formula & symmetry & theory & volume per atom [Å3/atom] \\
\hline
YAlCl6 & C2 & optB88-vdW & 26 \\